With transition-state theory on optB88-vdW//r²SCAN+rVV10, we obtain for the reaction O-H* + MoO2Br2 → O-MoO2Br* + HBr at a full inhibitor layer of acetic acid (bound by AcOH + OH* → C2H3O2* + H2O; 3.4 per nm²) on amorphous SiO₂ with 4.1 OH/nm² (supercell area 1.45 nm², p_gas = 10 Pa) (remark: not checked against measurements; one patch of a glass that a learned potential made; the slab has a lower form; with estimated vibrations) an activation energy for reaction out of the adsorbed state from the Arrhenius equation at 400 °C of 1.53 eV, a log10(k/s⁻¹) from the adsorbed state at 400 °C of 1.8, a base-10 logarithm of the reverse rate coefficient in s⁻¹ at 400 °C of 4.4, an Arrhenius desorption energy E_des of the gaseous product, T = 400 °C of 0.29 eV, a log10 of the desorption rate constant of the gaseous product in s⁻¹ at 400 °C of 12.6 and a decadic logarithm of the reaction probability per incident molecule at 400 °C of -9.5.